Simulation summary

amorphous ternary oxide containing gallium and zinc in a mole ratio of 5 to 1, Ga atom (bonded to 4 O; 2.87 Å from the defect) at an O vacancy holding one H (charge -1; as H on metal; the missing O was bonded to 3 Ga; nearest metals Ga at 1.6 Å, Ga at 1.7 Å, Ga at 2.2 Å, Ga at 3.2 Å and Ga at 3.3 Å) by HSE06 on r²SCAN geometries (remark: such values missed their lab check; a learned potential made the glass; metals trap two of the electrons) -> quadrupole coupling C_Q of ⁷¹Ga 23.0 MHz
Ga2O3 in the amorphous state, Ga atom (bonded to 5 O; 3.71 Å from the defect) at an O vacancy with one H 2.4 Å away (charge -1; as H on metal; the missing O was bonded to 4 Ga; the metals nearest to the vacant site are Ga at 1.2 Å, Ga at 1.5 Å, Ga at 3.2 Å, Ga at 3.4 Å and Ga at 3.4 Å) by LAK on r²SCAN geometries (remark: such values missed their lab check; a learned potential made the glass; metals trap two of the electrons) -> quadrupole coupling C_Q of ⁷¹Ga 7.4 MHz